magnesium oxide (MgO), gold incorporated on the magnesium sublattice, charge +1, spin 1, about Oh symmetry, nucleus: Mg with 6 O at 2.06 to 2.10 Å, 4.26 Å from the atom with the most spin, mean of 6 alike | HSE (remark: the isotropic part lacks core polarization) | isotropic ²⁵Mg hyperfine coupling a: -1.48 MHz | axial ²⁵Mg hyperfine coupling b (A∥ = a + 2b): -0.29 MHz